Calculated properties

amorphous SiO2 surface bearing 1.4 free OH groups per square nanometer, etch step (*O)3Si(OH) + HF(g) + NH3(g) → (*O)3SiF + H2O(g) + NH3(g) (HF replacing OH, with NH3 as the proton's relay), four-coordinate Si site, Si-O = 1.62/1.64/1.64/1.66 Å in the initial state, 1.62 Å bond dissociates, 1.45 nm² periodic cell | RPBE//r²SCAN+rVV10 (remark: not checked against measurements; one patch of a glass that a learned potential made; one site of one small amorphous model; the surface is metastable, as it has a lower form) | co-adsorption energy of both molecules before reaction (negative if bound): -1.15 eV
H/Ge(111) at a coverage of one H on every top-layer Ge atom, etch step (*Ge)SiH2(OH) + HF(g) + H2O(g) → *GeH + H2O(g) + SiH2F(OH)(g) (HF breaking the last Si-Ge back bond, with H2O as the proton's relay), supercell cross-section 1.25 nm² | RPBE//r²SCAN+rVV10 (remark: not checked against measurements) | co-adsorption energy of both molecules before reaction (negative if bound): -0.49 eV | reaction energy (from the separated reactants to the separated products): -1.25 eV | reaction energy (from the separated reactants to the adsorbed products, before desorption): -1.08 eV | desorption energy of both gaseous products: -0.17 eV
4H-SiC(0001), with one H on each top Si atom, etch step (*C)SiF3 + HF(g) + H2O(g) → *CH + H2O(g) + SiF4(g) (HF breaking the last Si-C back bond, with H2O as the proton's relay; once the site has reacted with 2 HF), 0.98 nm² cell | r²SCAN+rVV10 (remark: not checked against measurements; on the hexagonally stacked one of this polytype's two terraces) | co-adsorption energy of both molecules before reaction (negative if bound): -0.75 eV
Si(100)-(2×1) surface with one NH2 and one H per dimer (all NH2 on the same side of the dimer row), etch step (*Si)2(*SiH)Si(NH2) + HF(g) + HF(g) → (*Si)(*SiH)SiF(NH2) + *SiH + HF(g) (HF breaking the Si-Si back bond, with a second HF as the proton's relay), supercell cross-section 1.18 nm² | HSE06-D3(BJ)//r²SCAN+rVV10 with a ωB97M-V cluster correction (remark: not checked against measurements) | co-adsorption energy of both molecules before reaction (negative if bound): -1.52 eV | reaction energy (from the separated reactants to the separated products): -0.80 eV | reaction energy (from the separated reactants to the adsorbed products, before desorption): -1.15 eV
Si3N4 (amorphous, surface NH2: 4.3 nm⁻², surface NH: 4.3 nm⁻²), etch step (*N)3SiF + HF(g) + H2O(g) → (*N)2SiF2 + *NH + H2O(g) (HF breaking the Si-N back bond, with H2O as the proton's relay), cleavage of the 1.74 Å bond of the Si initially coordinated by F at 1.61 Å and N at 1.74, 1.74 and 1.75 Å, cell area 1.16 nm² | HSE06-D3(BJ)//r²SCAN+rVV10 with a ωB97M-V cluster correction (remark: not checked against measurements; one patch of a glass that a learned potential made; one site of one small amorphous model; the surface is metastable, as it has a lower form) | co-adsorption energy of both molecules before reaction (negative if bound): -1.45 eV